Tm(OH)3 (P1)
functional: optB86b-vdW
theoretical density: 5.62 g cm⁻³
expt.: Tm(OH)3 (P63/m): density 6.28 g/cm³

NiBe (Pm-3m)
functional: r²SCAN
theoretical density: 6.48 g cm⁻³
E_coh: 4.69 eV atom⁻¹
DOS at EF: 0.53 per eV per atom
expt.: density 6.25 g/cm³ (B2)

BiCuSe2 (P3m1)
functional: r2SCAN+rVV10
theoretical density: 7.41 g cm⁻³
formation energy ΔEcp relative to the most competing phases: 26 meV/atom
E_coh: 3.33 eV atom⁻¹

Cs2PtSe4 (C2/m)
functional: r2SCAN+rVV10
theoretical density: 5.66 g cm⁻³
formation energy ΔEcp relative to the most competing phases: 18 meV/atom
E_coh: 3.50 eV atom⁻¹

K2NiBr6 (C2/m)
functional: r2SCAN+rVV10
theoretical density: 3.51 g cm⁻³
formation energy ΔEcp relative to the most competing phases: 62 meV/atom
E_coh: 2.81 eV atom⁻¹

Ag4AuSbTe4 (Cmc21)
functional: r2SCAN+rVV10
theoretical density: 7.81 g cm⁻³
formation energy ΔEcp relative to the most competing phases: 53 meV/atom
E_coh: 2.97 eV atom⁻¹

Hf5FeTe2 (I4/mcm), no spin
functional: r2SCAN+rVV10
theoretical density: 12.39 g cm⁻³
E_coh: 5.81 eV atom⁻¹
DOS at EF: 0.73 per eV per atom

Sr2InTcO6 (P4/m)
functional: r²SCAN
theoretical density: 6.12 g cm⁻³
formation energy ΔEcp relative to the most competing phases: 32 meV/atom
E_coh: 5.28 eV atom⁻¹

KCaP (P4/nmm)
functional: GGA-PBE
theoretical density: 1.92 g cm⁻³
formation energy ΔEcp relative to the most competing phases: -58 meV/atom
E_coh: 2.90 eV atom⁻¹

double perovskite Ca2CoWO6
functional: r2SCAN+U
theoretical density: 5.97 g cm⁻³
formation energy ΔEcp relative to the most competing phases: -11 meV/atom

NaUOsO6 (Cm)
functional: r²SCAN
theoretical density: 7.41 g cm⁻³
E_coh: 5.74 eV atom⁻¹

MgTi2O4 (I41/a)
functional: r2SCAN+U+rVV10
theoretical density: 3.92 g cm⁻³
formation energy ΔEcp relative to the most competing phases: -8 meV/atom
expt.: MgTi2O4 (spinel, Fd-3m): density 4.05 g/cm³ (pycnometry)

NiCu2Zn (I-4m2)
functional: r²SCAN
theoretical density: 9.05 g cm⁻³
formation energy ΔEcp relative to the most competing phases: 27 meV/atom
E_coh: 3.58 eV atom⁻¹
DOS at EF: 0.30 per eV per atom

trigonal Y2O2S
functional: r²SCAN
theoretical density: 4.89 g cm⁻³
formation energy ΔEcp relative to the most competing phases: -105 meV/atom
E_coh: 6.89 eV atom⁻¹
expt.: density 4.86 g/cm³ (trigonal, 293 K)

ZrI3 (Pmmn)
functional: r2SCAN+rVV10
theoretical density: 5.11 g cm⁻³
formation energy ΔEcp relative to the most competing phases: -57 meV/atom
E_coh: 3.70 eV atom⁻¹
expt.: ZrI3 (hexagonal, P63/mcm): density 5.18 g/cm³

KOs2O5(OH) (C2)
functional: r2SCAN+rVV10
theoretical density: 6.45 g cm⁻³
formation energy ΔEcp relative to the most competing phases: 40 meV/atom
E_coh: 5.03 eV atom⁻¹

Li2CdF4 (P21/c)
functional: r²SCAN
theoretical density: 3.74 g cm⁻³
formation energy ΔEcp relative to the most competing phases: 76 meV/atom
E_coh: 3.91 eV atom⁻¹

TlBiTe2 (R-3m)
functional: r2SCAN+rVV10
theoretical density: 8.00 g cm⁻³
formation energy ΔEcp relative to the most competing phases: -34 meV/atom
E_coh: 2.82 eV atom⁻¹
expt.: density 8.15 g/cm³ (X-ray density)

Tl3Bi4O12 (R3)
functional: r²SCAN
theoretical density: 9.73 g cm⁻³
formation energy ΔEcp relative to the most competing phases: 39 meV/atom
E_coh: 3.57 eV atom⁻¹
DOS at EF: 0.24 per eV per atom

CsCuCl3 (Pbcn)
functional: GGA-PBE
theoretical density: 3.28 g cm⁻³
formation energy ΔEcp relative to the most competing phases: 16 meV/atom
E_coh: 2.88 eV atom⁻¹

Ca3La3Lu3Ir (P63/mmc)
functional: r²SCAN
theoretical density: 6.01 g cm⁻³
formation energy ΔEcp relative to the most competing phases: 113 meV/atom
E_coh: 3.97 eV atom⁻¹
DOS at EF: 0.81 per eV per atom

Li2IBr (Pmc21)
functional: r2SCAN+rVV10
theoretical density: 3.24 g cm⁻³
formation energy ΔEcp relative to the most competing phases: 14 meV/atom
E_coh: 3.08 eV atom⁻¹

B2 NaCl
functional: r²SCAN
theoretical density: 2.34 g cm⁻³
formation energy ΔEcp relative to the most competing phases: 160 meV/atom
E_coh: 3.12 eV atom⁻¹
expt.: NaCl (Fm-3m): cohesive energy 153 kcal/mol (six-coordinate structure); NaCl (halite, Fm-3m): density 2.165 g/cm³ (298 K)

D019 Ti3Sn
functional: r²SCAN
theoretical density: 6.11 g cm⁻³
formation energy ΔEcp relative to the most competing phases: 27 meV/atom
E_coh: 4.64 eV atom⁻¹
DOS at EF: 1.07 per eV per atom
expt.: density 6 g/cm³

Be2PdS3 (P42/mmc)
functional: r²SCAN
theoretical density: 3.85 g cm⁻³
formation energy ΔEcp relative to the most competing phases: 22 meV/atom
E_coh: 4.38 eV atom⁻¹

U2OsSi (I4/mmm)
functional: r²SCAN
theoretical density: 16.47 g cm⁻³
formation energy ΔEcp relative to the most competing phases: 187 meV/atom
E_coh: 6.17 eV atom⁻¹
DOS at EF: 1.19 per eV per atom

Li2MgPb5 (C2/m)
functional: r²SCAN
theoretical density: 8.34 g cm⁻³
formation energy ΔEcp relative to the most competing phases: 59 meV/atom
E_coh: 2.50 eV atom⁻¹
DOS at EF: 0.34 per eV per atom

LiTlF2 (P4/nmm)
functional: r²SCAN
theoretical density: 7.11 g cm⁻³
formation energy ΔEcp relative to the most competing phases: 57 meV/atom

TlInSi2Se6 (P1)
functional: r2SCAN+rVV10
theoretical density: 5.21 g cm⁻³
E_coh: 3.66 eV atom⁻¹

LiBF4 (P3121)
functional: r²SCAN
theoretical density: 2.13 g cm⁻³
formation energy ΔEcp relative to the most competing phases: -75 meV/atom
E_coh: 5.05 eV atom⁻¹
expt.: density 1.967 g/cm³

B2 RhAl (Pm-3m)
functional: GGA-PBE
theoretical density: 7.98 g cm⁻³
formation energy ΔEcp relative to the most competing phases: -340 meV/atom
E_coh: 5.66 eV atom⁻¹
DOS at EF: 0.25 per eV per atom
expt.: density 8.1 g/cm³ (X-ray)

Th3C4N2 (C2/m)
functional: r²SCAN
theoretical density: 8.81 g cm⁻³
formation energy ΔEcp relative to the most competing phases: 83 meV/atom
E_coh: 7.26 eV atom⁻¹
DOS at EF: 0.17 per eV per atom